First-principles data

gas-phase EI fragmentation pathway WO2(NH2)2 + e⁻ → [WO2(NH2)]⁺ + NH2 + 2e⁻; CCSD(T)//ωB97X-D3(BJ) (remark: not checked against measurements); thermodynamic threshold energy at 0 K 12.85 eV
silicon carbide [P63mc, no. 186], Pb occupying the Si lattice site at a (4,4)-type quadruple Shockley fault lying in the (0001) plane, 4H, Zhdanov sequence towards the Si face, q = 0; PBEsol on rescaled r²SCAN geometries (VASP) (remark: not checked against measurements); segregation energy at the site closest to the fault plane (relative to the bulk hexagonal site, negative if bound) -0.008 eV
gas-phase dissociative electron attachment e⁻ + CNMe → CN⁻ + CH3, parent molecule: methyl isocyanide; PBE0-D3(BJ)//ωB97X-D3(BJ) (remark: not checked against measurements); thermodynamic threshold energy at 0 K 0.47 eV
indium gallium zinc oxide [R3m, no. 160], Co dopant on a Ga site (Co_Ga); hybrid DFT (HSE06) (remark: this method missed its lab check on levels); zero-phonon line (ZPL) for hole capture at q = -1 2.04 eV; Franck–Condon relaxation energy on hole trapping by the -1 charge state 1.10 eV; average phonon energy for hole capture in charge state -1 61 meV; S (Huang–Rhys, lower bound) for h⁺ capture at q = -1 18.0; classical hole capture barrier (q = -1) 0.20 eV; vertical emission energy for radiative hole capture by the -1 state 0.94 eV
Ru_i in amorphous MgSiO3, q = +1 e, Fermi level in mid-gap, arithmetic mean over the global-minimum sites of the cells; HSE06 on r²SCAN geometries (remark: not checked against measurements; a learned potential made the glass; the glass settled further in some cells); solution energy referenced to the isolated Ru atom -2.47 eV
diamond cubic Si [Fd-3m], As on Si's site next to C on Si's site, charge -1, atom: Si with 1 C at 1.87 Å and 3 Si at 2.34 to 2.42 Å, 1.9 Å from the defect; HSE06 ΔSCF on r²SCAN geometries (remark: such values missed their lab check; one k-point can split like atoms by about 0.3 eV; the frozen core may make Si's shifts 10 to 20% too large); E_B(Si 2p) − E_B(Si 2p, perfect crystal) -0.03 eV
SiCl* + H* → HCl* + Si* step on the Ni/Si-terminated (111) facet of NiSi; rev-vdW-DF2; d(Si–Cl) at the transition state for the bond being cleaved 2.73 Å; chlorine-hydrogen distance in the activated complex (bond being formed) 1.48 Å; magnitude of the imaginary frequency at the transition state in the rigid-slab approximation 333 cm⁻¹; total net Bader charge of the adsorbed species in the TS geometry -0.07 e; zero-point energy contribution to the forward activation barrier -0.10 eV
reaction Ti(N(CH3)2)(NH2)* → Ti(N(CH3)2)(NH)* + H* on N/Ti-terminated TiN(100); harmonic transition-state theory on rev-vdW-DF2 (remark: this method missed its lab check on barriers; the barrier may be too low, as DFT didn't follow the whole path); base-10 logarithm of the forward reaction rate constant in s⁻¹ at 200 °C 5.7; base-10 logarithm of the forward reaction rate constant in s⁻¹ at 300 °C 6.9; base-10 logarithm of the forward reaction rate constant in s⁻¹ at 400 °C 7.8; common logarithm of the rate constant of the back reaction in s⁻¹ per site, at 300 °C and unit coverages 11.5
intermediate of the gas-phase ligand exchange Pt(acac)2 + SiH2Cl2 → Pt(acac)Cl + SiH2ClOC(CH3)(CHC(CH3)(O)), singlet, with both the old and the new bonds; acac: acetylacetonate; PBE0-D3(BJ)//ωB97X-D3(BJ) (remark: not checked against measurements); relative enthalpy at 298 K (vs. separated reactants) 41.4 kJ/mol
4-atom Au cluster on hydroxylated α-Al2O3(0001), with 15.3 bridging OH per nm², lowest-energy structure found, unreacted with the surface; DFT (PBEsol) (remark: the same calculation in r2SCAN+rVV10 missed its lab check; may include a change of the surface itself); dissociation energy for loss of one atom as an isolated adatom 2.51 eV
the gas-phase dissociation N(OH) → N + OH; CCSD(T)//ωB97X-D3(BJ) (remark: not checked against measurements); bond dissociation energy (BDE) at 0 K 2.92 eV
bare W(110) slab, C atom (bonded to H and 2 C, and to 2 W of the surface; one of 2 alike) of intact adsorbed (2,4-dimethylpentadienyl)(ethylcyclopentadienyl)ruthenium, θ = 0.88 nm⁻²; r²SCAN ΔSCF on r²SCAN+rVV10 geometries (remark: its lab check passed, but had no case like this; partly dissociated, with a bond stretched by over 18%); C 1s core-electron binding energy (CEBE) from E_F on a scale anchored to one measured line 284.35 eV